First-principles data

According to DFT-PBEsol, a neutral interstitial hydrogen atom in Y2Rh5P2 (P4/mmm) (pure-element reservoirs, 36-atom supercell) has a formation energy of -0.27 eV. According to rev-vdW-DF2, a neutral Ga vacancy (12-fold site) in CaPdGa11 (P-1) (26-atom cell, from the pure elements) (remark: doubtful: it includes the strain energy of another functional's geometry) has a formation energy of -0.22 eV. According to r2SCAN+rVV10, a neutral vacant sulfur site (site 1 of 2) in Sn4AsSeS2 (P2/m) (pure-element reservoirs, 32-atom supercell) has a formation energy of 1.57 eV. At the DFT-HSE06 level, a neutral O vacancy in CdFe2O4 (I41/amd) (28-atom cell, from the pure elements) (remark: doubtful: it includes the strain energy of another functional's geometry) shows a formation energy of 3.71 eV. According to r2SCAN+SOC, a neutral vacant molybdenum site (site 1 of 3) in Ta3Mo3C4 (P4mm) (pure-element reservoirs, 40-atom supercell) (remark: doubtful: it includes the strain energy of another functional's geometry) has a formation energy of 2.66 eV. At the DFT-PBEsol level, a neutral ruthenium-on-scandium antisite in ScZrRu2 (Fm-3m) (pure-element reservoirs, 32-atom supercell) shows a formation energy of 2.29 eV. At the PET-OMat-S (machine-learned potential) level, a neutral bismuth-on-copper antisite (4-fold site) in Cu7BiO12 (Im-3) (pure-element reservoirs, 40-atom supercell) shows a formation energy of -0.79 eV. According to DFT-r2SCAN, a neutral vacant silicon site in HfGe2SiO8 (Pm) (pure-element reservoirs, 48-atom supercell) has a formation energy of 13.65 eV. At the r2SCAN+D3(BJ) level, a neutral vacant sulfur site (site 1 of 2) in Pt3S2Se2Te2 (P3m1) (pure-element reservoirs, 36-atom supercell) shows a formation energy of 1.66 eV. According to r2SCAN+rVV10, a neutral vacant zirconium site in Zr2Fe3Ge (P63/mmc) (pure-element reservoirs, 36-atom supercell) (remark: doubtful: it includes the strain energy of another functional's geometry) has a formation energy of 3.17 eV. According to r2SCAN+D4, a neutral vacant tellurium site in a sheet of InGaSTe (pure-element reservoirs, 36-atom supercell) (remark: doubtful: it includes the strain energy of another functional's geometry) has a formation energy of 2.61 eV. At the DFT-HSE06 level, a neutral arsenic-on-carbon antisite (next to 6 Zr) in ZrNbCAs (P-3m1) (pure-element reservoirs, 32-atom supercell) (remark: doubtful: it includes the strain energy of another functional's geometry) shows a formation energy of 1.43 eV. According to SCAN+rVV10, a neutral silver-on-gold antisite in CaYAuAg (F-43m) (pure-element reservoirs, 32-atom supercell) (remark: doubtful: it includes the strain energy of another functional's geometry) has a formation energy of 1.31 eV. At the DFT-PBEsol level, a neutral palladium-on-rhodium antisite (site 2 of 2) in Rh4PdAl5 (P4/mmm) (pure-element reservoirs, 40-atom supercell) shows a formation energy of 0.56 eV. At the DFT-r2SCAN level, a neutral vacant selenium site in a sheet of Hf3S2SeTe3 (pure-element reservoirs, 36-atom supercell) shows a formation energy of 4.06 eV. At the DFT-HSE06 level, a neutral gallium-on-indium antisite (site 2 of 3) in In3Ga2N5 (R3m) (pure-element reservoirs, 30-atom supercell) (remark: doubtful: it includes the strain energy of another functional's geometry) shows a formation energy of -1.27 eV. According to DFT (LDA), a neutral vacant yttrium site in Y12Ni6Sn (Im-3) (pure-element reservoirs, 38-atom supercell) (remark: doubtful: it includes the strain energy of another functional's geometry) has a formation energy of 3.08 eV. At the rVV10 level, a neutral interstitial hydrogen atom in In5GaTeSe5 (P3m1) (pure-element reservoirs, 36-atom supercell) shows a formation energy of 1.48 eV. At the SCAN+rVV10 level, a neutral vacant aluminum site (site 1 of 2) in AlB2P3 (P3m1) (pure-element reservoirs, 36-atom supercell) (remark: doubtful: it includes the strain energy of another functional's geometry) shows a formation energy of 1.58 eV. According to DFT-PBEsol, a neutral vacant aluminum site in CaMgAl (C2/m) (pure-element reservoirs, 36-atom supercell) has a formation energy of 1.15 eV. According to DFT-HSE06, a neutral interstitial fluorine atom in Mg2HgZnS4 (P3m1) (pure-element reservoirs, 32-atom supercell) (remark: doubtful: it includes the strain energy of another functional's geometry) has a formation energy of -1.58 eV. At the rVV10 level, a neutral tin-on-sulfur antisite (site 3 of 3) in Zr2Sn2S3Se5 (P3m1) (pure-element reservoirs, 36-atom supercell) (remark: doubtful) shows a formation energy of 3.70 eV. According to WC, a neutral tin-on-titanium antisite in SnTiF6 (C2/c) (pure-element reservoirs, 48-atom supercell) (remark: doubtful: it includes the strain energy of another functional's geometry) has a formation energy of 5.62 eV. According to PET-OMAD-S (machine-learned potential), a neutral vacant barium site (site 2 of 2) in Ba3YHf2O9 (P-3m1) (pure-element reservoirs, 30-atom supercell) has a formation energy of 9.03 eV.